Simulation summary

Compound & Symmetry & System & Functional & Remark & Result \\
\hline
ZnO & - & vacancy-Li pair (V$_\text{Zn}$–Li$_\text{Zn}$), charge -2, spin 1/2, about C1 symmetry, nucleus: Zn with 4 O at 1.93 to 1.98 Å, 1.97 Å from the atom with the most spin & DFT-HSE06 & - & quadrupole coupling eQVzz/h of ⁶⁷Zn 9.88 MHz; field-gradient asymmetry η 0.35; net spin on the atom (in its Voronoi cell) 0.007 electrons; net s spin on the atom (in its PAW sphere) -0.005 electrons; net p spin on the atom (in its PAW sphere) -0.007 electrons; net d spin on the atom (in its PAW sphere) 0.018 electrons \\
InGaZnO$_4$ & P2/m & Au-for-Ga substitution (Au$_\text{Ga}$), Ga and Zn ordered in rows, charge +1, spin 1/2, about Cs symmetry, nucleus: Zn with 4 O at 1.95 to 2.00 Å, 2.0 Å from the atom with the most spin, mean of 2 alike & DD-PBE0 on HSE06 geometries & the sign means little, as η is near 1 & quadrupole coupling eQVzz/h of ⁶⁷Zn 9.66 MHz \\
Si & - & Zn-Ge pair (Zn$_\text{Si}$–Ge$_\text{Si}$), charge +1, spin 3/2, about C3v symmetry, nucleus: Zn with 3 Si at 2.44 to 2.45 Å and 1 Ge at 2.49 Å, part of the defect and with the most spin & DD-PBE0 on HSE06 geometries & the ground state is unsure; probably depends on the cell's size; sensitive to the k-mesh & quadrupole coupling eQVzz/h of ⁶⁷Zn 5.47 MHz; net spin on the atom (in its Voronoi cell) 0.293 electrons \\